First-principles data

* HfTa (I4<sub>1</sub>/amd): DFT (PBEsol) (remark: doubtful: it includes the strain energy of another functional's geometry) ΔE relative to the Cmmm configuration 0.080 meV per atom
* ordered Hf<sub>0.25</sub>Ti<sub>0.75</sub>O<sub>2</sub> (Immm): SevenNet-l3i5 (machine-learned potential) ΔE relative to the Cmmm configuration 2.108 meV per atom
* CsCl-type TaMo: PET-OMat-S (machine-learned potential) ΔE relative to the Cmmm configuration -84.31 meV per atom
* NbW (Pm-3m): DFT (r2SCAN) (remark: doubtful: it includes the strain energy of another functional's geometry) ΔE relative to the Cmmm configuration 8.984 meV per atom
* SnGe<sub>2</sub>SiO<sub>8</sub> (Cmm2): DFT (r2SCAN) ΔE relative to the Cmmm configuration 7.984 meV per atom
* TeSe<sub>3</sub> (P4/mmm): WC (remark: doubtful: it includes the strain energy of another functional's geometry) ΔE relative to the Cmmm configuration 41.99 meV per atom
* Ti<sub>3</sub>CN<sub>2</sub> (Cmcm): rSCAN (remark: doubtful: it includes the strain energy of another functional's geometry) ΔE relative to the Cmmm configuration -2.108 meV per atom
* ordered Ge<sub>0.75</sub>Si<sub>0.25</sub>O<sub>2</sub> (Imm2): rigid-ion Morse (force field) ΔE relative to the Cmmm configuration 0.357 meV per atom
* W2TeO9 (Imma), Imma order with 44% unlike pairs: PET-OMat-S (machine-learned potential) ΔE relative to the Cmmm configuration -4.453 meV per atom
* ordered Sn<sub>0.25</sub>Si<sub>0.75</sub>O<sub>2</sub> (Immm): DFT (LDA) (remark: doubtful: it includes the strain energy of another functional's geometry) ΔE relative to the Cmmm configuration 12.39 meV per atom
* ordered Mg<sub>0.75</sub>Zn<sub>0.25</sub>F<sub>2</sub> (Imm2): hybrid DFT (HSE06) (remark: doubtful: it includes the strain energy of another functional's geometry) ΔE relative to the Cmmm configuration 0.253 meV per atom
* TaW (I4<sub>1</sub>/amd): DFT (PBEsol) (remark: doubtful: it includes the strain energy of another functional's geometry) ΔE relative to the Cmmm configuration 0.829 meV per atom
* VW (R-3m): DFT (PBE) (remark: doubtful: it includes the strain energy of another functional's geometry) ΔE relative to the Cmmm configuration 0.588 meV per atom
* TiNb (Pm-3m): DFT (PBE) (remark: doubtful: it includes the strain energy of another functional's geometry) ΔE relative to the Cmmm configuration 44.20 meV per atom